Computed values

Q: What does r2SCAN give for Cs2PtF6 in P-3m1?
A: The self-trapped hole (STH) binding energy is 0.93 eV and the STH level depth is 1.99 eV.

Q: What does r2SCAN give for KYF4 in P4/mmm?
A: The self-trapped hole (STH) binding energy is 1.62 eV, the STH level depth is 4.74 eV and the self-trapped hole (STH) migration energy is 0.14 eV.

Task: estimate the r2SCAN result for lanthanum orthoborate (LaBO₃) in Pnma, No. 62.
Answer: self-trapped hole (STH) binding energy 0.73 eV and STH level depth 2.08 eV

Q: What does r2SCAN+rVV10 give for Bi1 Cl1 O2 Sr1 in Cmcm, No. 63?
A: The self-trapped hole (STH) binding energy is 0.33 eV and the STH level depth is 0.91 eV.

Q: What does r2SCAN give for Na8(O2)(PO4)2 in P-1?
A: The self-trapped hole (STH) binding energy is 1.83 eV and the STH level depth is 3.73 eV.

Q: What does r2SCAN+rVV10 give for Br4 Ca1 Cs2 in I4/mmm, No. 139?
A: The self-trapped hole (STH) binding energy is 0.92 eV, the STH level depth is 2.49 eV and the self-trapped hole (STH) migration energy is 0.19 eV.

Q: What does r2SCAN give for BaHf(BO3)2 in R-3c?
A: The self-trapped hole (STH) binding energy is 0.73 eV and the STH level depth is 2.04 eV.

Q: What does r2SCAN+rVV10 give for ordered Cs₀.₅K₀.₅MgCl₃ in P-6m2, No. 187?
A: The self-trapped hole (STH) binding energy is 1.05 eV and the STH level depth is 3.00 eV.